First-principles data

Task: estimate the r²SCAN result for Lu2Ti2O5Se2 (space group I4/mmm).
Answer: net magnetic moment μ 0.00 μB per atom

Task: estimate the HSE06 result for kotoite-type Mg3(BO3)2.
Answer: net magnetic moment μ 0.00 μB per atom

Q: What does r2SCAN+rVV10 give for Ra2CdO3 (space group Cmc21)?
A: The net magnetic moment μ is 0.00 μB per atom.

Q: What does revTPSS give for TaMoC (space group P4/nmm)?
A: The net magnetic moment μ is 0.00 μB per atom.

Q: What does r2SCAN+rVV10 give for Al2WN4 (space group I-4)?
A: The net magnetic moment μ is 0.00 μB per atom.

Q: What does r²SCAN give for Ba4Cu7Sc2AlO6 (space group Imm2)?
A: The net magnetic moment μ is 0.00 μB per atom.

Q: What does r2SCAN+rVV10 give for Li2Mg3BeIn2Te8 (space group C2)?
A: The net magnetic moment μ is 0.00 μB per atom.

Task: estimate the r2SCAN+rVV10 result for CsPaAs2 (space group R-3m).
Answer: net magnetic moment μ 0.00 μB per atom